First-principles data

compound, space group, system, theory, remark, work function [eV]
CuAu5Sn4, I4, "(110) surface, 11.8 Å film", N12, -, 3.97
CaY₄Rh₅(101) surface, "P4/mmm, tetragonal", slab thickness = 10.0 Å, MS-B86bl, -, 3.02
Pd₂Ag₇(0001) surface, "P3̄1m, trigonal", slab thickness = 20.8 Å, r2SCAN meta-GGA, doubtful, 4.42
Ba₃Pd₂Cu₂(010) surface, "C2/m, monoclinic", slab thickness = 8.7 Å, r2SCAN meta-GGA, -, 2.41
Sc5Ru4Au, P4/mmm, "(101) surface, 9.4 Å film", DFT (PBEsol), -, 3.49
Hf₂Ir(001) surface, "I4/mmm, tetragonal", slab thickness = 5.2 Å, r2SCAN meta-GGA, doubtful, 3.77
Ag₄ZnIn₂(100) surface, "C2/m, monoclinic", slab thickness = 11.6 Å, HSE06 hybrid DFT, -, 3.88
CoCu2, P-6m2, "(11-20) surface, 7.4 Å film", HSEsol, -, 4.38
Mg₃Sc₃Pd₂Au(101̄0) surface, "P6̄2m, hexagonal", slab thickness = 6.2 Å, r2SCAN meta-GGA, -, 3.41
B19 MoPt(110) surface, -, slab thickness = 8.1 Å, DFT-LDA, -, 4.84
MnFe(101̄0) surface, "P3̄m1, trigonal", slab thickness = 8.5 Å, MVS, doubtful, 4.68
Sn₃S₃Se₂Te, "Cm, monoclinic", "2D sheet, 1 layer thick", rVV10, doubtful, 5.78